* the gas-phase reaction ZnMe(OAc) → ZnMe + OAc: CCSD(T)//PBE0-D3(BJ) (remark: not checked against measurements; the program warned about an electronic state) bond dissociation enthalpy at 298 K 463.4 kJ/mol
* the gas-phase reaction NiCl2(C2H4) → NiCl2 + C2H4: CCSD(T)//PBE0-D3(BJ) (remark: the program warned about an electronic state) bond dissociation enthalpy at 298 K 61.3 kJ/mol
* gas-phase reaction NiCl2(PH3) → NiCl2 + PH3: CCSD(T)//PBE0-D3(BJ) (remark: a ground state's spin is unsure; the program warned about an electronic state) bond dissociation enthalpy at 298 K 74.6 kJ/mol